compound; system; method; result
gaseous SbH2Et; name: ethyldihydridoantimony; ωB97M-V//ωB97X-D3(BJ); "Sb 5p AO contribution to the ionized MO (vertical ionization) 62 %; C 2p AO contribution to the ionized MO (vertical ionization) 15 %; Sb 5s AO contribution to the ionized MO (vertical ionization) 13 %; H 1s AO contribution to the ionized MO (vertical ionization) 8 %; root-mean-square radius of the orbital emptied on vertical ionisation 1.9 Å"
gaseous Sb(iPr)Cl2; name: dichloro(isopropyl)antimony; ωB97M-V//ωB97X-D3(BJ); "Sb 5p AO contribution to the ionized MO (vertical ionization) 36 %; C 2p AO contribution to the ionized MO (vertical ionization) 27 %; Cl 3p AO contribution to the ionized MO (vertical ionization) 19 %; Sb 5s AO contribution to the ionized MO (vertical ionization) 9 %; H 1s AO contribution to the ionized MO (vertical ionization) 6 %; root-mean-square radius of the orbital emptied on vertical ionisation 2.1 Å"
gaseous SbI2; name: antimony diiodide; ωB97M-V//ωB97X-D3(BJ); "Sb 5p AO contribution to the ionized MO (vertical ionization) 72 %; I 5p AO contribution to the ionized MO (vertical ionization) 26 %; root-mean-square radius of the orbital emptied on vertical ionisation 2.1 Å"
gaseous Sb(OH)2; name: dihydroxoantimony; ωB97M-V//ωB97X-D3(BJ); "Sb 5p AO contribution to the ionized MO (vertical ionization) 84 %; O 2p AO contribution to the ionized MO (vertical ionization) 12 %; root-mean-square radius of the orbital emptied on vertical ionisation 1.7 Å"
gaseous Sb(SiMe3)3; name: tris(trimethylsilyl)antimony; ωB97M-V//ωB97X-D3(BJ); "Sb 5p AO contribution to the ionized MO (vertical ionization) 71 %; Si 3p AO contribution to the ionized MO (vertical ionization) 8 %; C 2p AO contribution to the ionized MO (vertical ionization) 8 %; Sb 5s AO contribution to the ionized MO (vertical ionization) 8 %; root-mean-square radius of the orbital emptied on vertical ionisation 2.1 Å"
gaseous SbHMe; name: hydrido(methyl)antimony; ωB97M-V//ωB97X-D3(BJ); "Sb 5p AO contribution to the ionized MO (vertical ionization) 96 %; root-mean-square radius of the orbital emptied on vertical ionisation 1.7 Å"
gaseous Sb(CF3)3; name: tris(trifluoromethyl)antimony; ωB97M-V//ωB97X-D3(BJ); "Sb 5p AO contribution to the ionized MO (vertical ionization) 55 %; F 2p AO contribution to the ionized MO (vertical ionization) 17 %; Sb 5s AO contribution to the ionized MO (vertical ionization) 14 %; C 2p AO contribution to the ionized MO (vertical ionization) 8 %; root-mean-square radius of the orbital emptied on vertical ionisation 1.9 Å"
gaseous Sb(OEt); name: ethoxoantimony; ωB97M-V//ωB97X-D3(BJ); "Sb 5p AO contribution to the ionized MO (vertical ionization) 83 %; O 2p AO contribution to the ionized MO (vertical ionization) 14 %; root-mean-square radius of the orbital emptied on vertical ionisation 1.8 Å"
gaseous SbH2(SiH3); name: dihydrido(silyl)antimony; ωB97M-V//ωB97X-D3(BJ); "Sb 5p AO contribution to the ionized MO (vertical ionization) 65 %; Si 3p AO contribution to the ionized MO (vertical ionization) 12 %; Sb 5s AO contribution to the ionized MO (vertical ionization) 12 %; H 1s AO contribution to the ionized MO (vertical ionization) 8 %; root-mean-square radius of the orbital emptied on vertical ionisation 1.9 Å"